Calculated properties

According to DFT-PBEsol, fluorite CeO₂ (+1.6% uniaxial strain along [110]) has a calculated energy band gap of 1.93 eV. In experiments on unstrained CeO2 (Fm-3m), the band gap is 3.19 eV.
According to rSCAN, tetragonal HfO₂ has a calculated energy band gap of 4.84 eV. In the lab, HfO2 (monoclinic, P21/c) shows a band gap of 5.8 eV.
According to optB88-vdW, Ta2V3Ni (R-3m) has a near-Fermi-level density of states (DOS, window half-width ≈ 0.2 eV) of 1.176 states/eV per atom.
According to PET-OMat-S (machine-learned potential), Nb₄Rh₄Sn₃Sb (P4̄3m, #215) (+1% biaxial strain in the (111) plane) has a lowest zone-center optical phonon frequency (negative if imaginary) of 91.93 cm⁻¹.
At the LDA+U level, PtNi3O6 (R3) (+2% biaxial strain in the (0001) plane) shows a highest spin magnetic moment among all atomic sites of 1.639 Bohr magnetons.
According to PBEsol+D3, Sr₄O₃F₂ (C2/m, #12) (remark: doubtful) has a hole effective mass (harmonic mean over directions) of 2.027 mₑ.
At the DFT-PBEsol level, HfTiSn2 (P4/mmm) shows a V/N of 20.1 Å3/atom.
At the DFT-HSE06 level, Zr₂PtPdSi₂ (P6̄m2, #187) shows a calculated energy band gap of 0.00 eV.